formula & space group & system & method & remark & result \\
\hline
CaMnC2O6 & R-3 & on the lattice of CaMgC2O6 & DFT-PBEsol & doubtful & directional harmonic mean hole mass ⟨1/m$_{h}$*⟩⁻¹ 3.176 m_e \\
ordered In$_{0.5}$Ga$_{0.5}$S$_{0.25}$Se$_{0.75}$ & - & two-dimensional structure, biaxially strained in plane by +2.4% & DFT-r2SCAN & - & mean NN distance 2.541 angstrom; vertical distance between the top and bottom atoms 5.023 angstrom; minimum first-shell coordination distance d$_{min}$ of Ga 2.526 angstrom; d$_{max}$ from Ga to its first coordination shell 2.627 angstrom \\
MgSrO$_{2}$ & R$\bar{3}$m & - & rigid-ion Morse (force field) & - & atomic volume 13.0 A^3/atom \\
Pd$_{2}$NiTi$_{3}$Ge$_{3}$ & Amm2 & - & DFT-PBE & - & density ρ 7.657 g/cc; mean NN distance 2.503 angstrom; unit cell dimension a 3.741 angstrom; lattice parameter b 11.40 angstrom; c lattice constant 6.435 angstrom; ⟨d⟩ from the Ni site to its 4 NNs 2.393 angstrom \\
AlY$_{2}$N$_{3}$ & P$\bar{3}$m1 & pressurized to 8 GPa & DFT (LDA) & doubtful: the gap is so narrow that the bands may be inverted & directional harmonic mean hole mass ⟨1/m$_{h}$*⟩⁻¹ 0.408 m_e \\
InS & P63/mmc & started as NiAs type & DFT (LDA) & doubtful: it includes the strain energy of another functional's geometry & total energy with respect to the P63/mmc structure 109.0 meV/atom \\
Ti$_{4}$GeC$_{3}$ & P$\bar{4}$3m & - & PET-MAD-S 1.6 (machine-learned potential) & - & min. optical phonon freq. at Γ (imag. as negative) 117.2 cm-1 \\
ordered BaZr$_{0.5}$Ti$_{0.5}$O$_{3}$ & P4/mmm & - & PET-MAD-S 1.6 (machine-learned potential) & - & atomic volume 13.8 A^3/atom \\